First-principles data

According to HSE06, the (010) surface of Sr2Sc2O5 [C2/m] (8.2 Å film) has an electron affinity of 1.12 eV.
At the WC level, Ag1 La1 S1 Sr1 Te2 (010) [Cmcm] (thickness t = 14.4 Å) shows an electron affinity of 2.31 eV.
According to N12-SX, Al2 Ga3 In1 N6 (101̄0) [P31m] (thickness t = 9.6 Å) has an electron affinity of 3.25 eV.
At the rVV10 level, a neutral Pb-on-Sn antisite in a sheet of PbSnSe2 (36-atom cell) (remark: doubtful) shows an electron affinity of 5.48 eV.
According to LDA, K2 S3 (100) [Cmc2₁] (thickness t = 14.3 Å) has an electron affinity of 3.54 eV.
According to HSE06, the (11-20) surface of Cd3Zn2SeTe4 [R3m] (8.8 Å film) has an electron affinity of 3.60 eV.
At the GGA-PBEsol level, the (010) surface of SrAu2SnS4 [I222] (15.2 Å film) shows an electron affinity of 4.25 eV.
According to r²SCAN+rVV10, a sheet of CaTlTeI [R3m] (1 layer) (remark: doubtful) has an electron affinity of 3.49 eV.
At the r²SCAN level, Ga1 N4 P1 Zn2 (100) [I4̄] (thickness t = 6.7 Å) (remark: doubtful: the cell's symmetry or starting geometry may have kept it from a lower structure) shows an electron affinity of 5.71 eV.
According to PBEsol+D3(BJ), the (010) surface of Be2HgZnSe4 [Cm] (9.7 Å film) has an electron affinity of 3.97 eV.
At the r²SCAN level, the (010) surface of CdHg2SeTe2 [Cmc21] (11.7 Å film) shows an electron affinity of 4.44 eV.
At the HSEsol level, the (010) surface of Ag2Cu2TeO6 [C2/m] (13.2 Å film) (remark: not the ground state; doubtful: this k-mesh is coarse for a metal) shows an electron affinity of 4.17 eV.